aqueous equilibrium [Bi(SO4)(H2O)6]⁺ + SO4²⁻ ⇌ [Bi(SO4)2(H2O)6]⁻, ligand, in any protonation state: sulfate | PBE0-D3(BJ)/SMD//B3LYP-D4 with no outer waters (remark: the same calculation in ωB97M-V/SMD missed its lab check; the method's mean absolute error on like measurements is 10.0 log units) | log10 of the association constant at 25 °C 10.0
ligand exchange reaction [Mn(C2H3N3)(H2O)5]²⁺ + C2H3N3 → [Mn(C2H3N3)2(H2O)4]²⁺ + H2O in water, ligand, in any protonation state: 1,2,4-triazole | ωB97M-V/C-PCM//B3LYP-D4 with no outer waters (remark: the same calculation in ωB97M-V/SMD missed its lab check) | log10 of the association constant at 25 °C 1.1
[Ce(H2O)8]³⁺(aq) + C5H7NO4²⁻(aq) ⇌ [Ce(C5H7NO4)(H2O)5]⁺(aq) + 3 H2O, ligand, in any protonation state: L-glutamate | r²SCAN-D4/SMD//B3LYP-D4 with no outer waters (remark: the same calculation in ωB97M-V/SMD missed its lab check; the method's mean absolute error on like measurements is 10.1 log units; Ce's f orbital was held fixed, which can move it by several kJ/mol) | log10 of the association constant at 25 °C 18.7
aqueous reaction [Bi(H2O)8]3+ + C10H12N2O84- ⇄ [Bi(C10H12N2O8)(H2O)2]- + 6 H2O, ligand, in any protonation state: ethylenediaminetetraacetate | ωB97M-V/C-PCM//B3LYP-D4 with no outer waters (remark: the same calculation in ωB97M-V/SMD missed its lab check) | log10 of the association constant at 25 °C 80.1
solution-phase equilibrium C2H3O2⁻ + [VO(H2O)5]²⁺ ⇌ [VO(C2H3O2)(H2O)4]⁺ + H2O (solvent: water), ligand, in any protonation state: acetate | ωB97M-V/SMD//B3LYP-D4 with no outer waters (remark: this method missed its lab check; the method's mean absolute error on like measurements is 9.3 log units) | log10 of the association constant at 25 °C 12.3 | standard free energy of reaction (ΔG°_r, 25 °C) -70.3 kJ mol⁻¹
Fe(C2H3O2)2(H2O)4+ + C2H3O2- = Fe(C2H3O2)3(H2O)3 + H2O (aqueous), ligand, in any protonation state: acetate | PBE0-D3(BJ)/SMD//B3LYP-D4 with 12 explicit outer waters (remark: the same calculation in ωB97M-V/SMD missed its lab check; the method's mean absolute error on like measurements is 3.3 log units) | log10 of the association constant at 25 °C 3.5
the aqueous equilibrium [Ce(C6H4O2)(H2O)7]⁺ + C6H4O2²⁻ ⇌ [Ce(C6H4O2)2(H2O)4]⁻ + 3 H2O, ligand, in any protonation state: catecholate | PBE0-D3(BJ)/SMD//B3LYP-D4 with no outer waters (remark: the same calculation in ωB97M-V/SMD missed its lab check; the method's mean absolute error on like measurements is 10.0 log units) | log10 of the association constant at 25 °C 18.3
the aqueous equilibrium [Co(SO4)(H2O)5]⁺ + SO4²⁻ ⇌ [Co(SO4)2(H2O)4]⁻ + H2O, ligand, in any protonation state: sulfate | PBE0-D3(BJ)/SMD//B3LYP-D4 with no outer waters (remark: the same calculation in ωB97M-V/SMD missed its lab check; the method's mean absolute error on like measurements is 10.0 log units) | log10 of the association constant at 25 °C 16.4
the aqueous equilibrium [Mn(C2H3O2)(H2O)4]⁺ + C2H3O2⁻ ⇌ [Mn(C2H3O2)2(H2O)3] + H2O, ligand, in any protonation state: acetate | ωB97M-V/SMD//B3LYP-D4 with no outer waters (remark: this method missed its lab check; the method's mean absolute error on like measurements is 9.3 log units) | log10 of the association constant at 25 °C 5.7 | standard free energy of reaction (ΔG°_r, 25 °C) -32.6 kJ mol⁻¹
aqueous equilibrium [La(SO4)(H2O)8]⁺ + SO4²⁻ ⇌ [La(SO4)2(H2O)7]⁻ + H2O, ligand, in any protonation state: sulfate | ωB97M-V/SMD//B3LYP-D4 with no outer waters (remark: this method missed its lab check; the method's mean absolute error on like measurements is 9.3 log units) | log10 of the association constant at 25 °C 7.3 | standard free energy of reaction (ΔG°_r, 25 °C) -41.5 kJ mol⁻¹
aqueous equilibrium [Cu(C2H3O2)2]⁻ + C2H3O2⁻ ⇌ [Cu(C2H3O2)3]²⁻, ligand, in any protonation state: acetate | PBE0-D3(BJ)/SMD//B3LYP-D4 with 12 explicit outer waters (remark: the same calculation in ωB97M-V/SMD missed its lab check; the method's mean absolute error on like measurements is 3.3 log units) | log10 of the association constant at 25 °C -0.5
formation of [Cu(C2H8N2)3]²⁺ from [Cu(C2H8N2)2(H2O)2]²⁺ and C2H8N2 with release of 2 H2O in aqueous solution, ligand, in any protonation state: ethylenediamine | ωB97M-V/C-PCM//B3LYP-D4 with no outer waters (remark: the same calculation in ωB97M-V/SMD missed its lab check) | log10 of the association constant at 25 °C 3.7
aqueous equilibrium [Cu(CN)2(H2O)]⁻ + CN⁻ ⇌ [Cu(CN)3]²⁻ + H2O, ligand, in any protonation state: cyanide | ωB97M-V/C-PCM//B3LYP-D4 with no outer waters (remark: the same calculation in ωB97M-V/SMD missed its lab check) | log10 of the association constant at 25 °C 5.3
aqueous reaction [Mo(H2O)6]3+ + C2H4O7P24- ⇄ [Mo(C2H4O7P2)(H2O)4]- + 2 H2O, ligand, in any protonation state: 1-hydroxyethane-1,1-diphosphonate | PBE0-D3(BJ)/SMD//B3LYP-D4 with 12 explicit outer waters (remark: the same calculation in ωB97M-V/SMD missed its lab check; the method's mean absolute error on like measurements is 3.3 log units) | log10 of the association constant at 25 °C 23.2
the aqueous equilibrium [Fe(NO3)(H2O)5]⁺ + NO3⁻ ⇌ [Fe(NO3)2(H2O)3] + 2 H2O, ligand, in any protonation state: nitrate | ωB97M-V/SMD//B3LYP-D4 with 12 explicit outer waters (remark: this method missed its lab check; the method's mean absolute error on like measurements is 2.5 log units) | log10 of the association constant at 25 °C 2.6 | standard free energy of reaction (ΔG°_r, 25 °C) -14.8 kJ mol⁻¹
the aqueous equilibrium [Cu(H2O)6]²⁺ + C6H5O3⁻ ⇌ [Cu(C6H5O3)(H2O)4]⁺ + 2 H2O, ligand, in any protonation state: maltolate | LC-ωPBE-D3(BJ)/SMD//B3LYP-D4 with no outer waters (remark: the same calculation in ωB97M-V/SMD missed its lab check; the method's mean absolute error on like measurements is 10.4 log units) | log10 of the association constant at 25 °C 21.2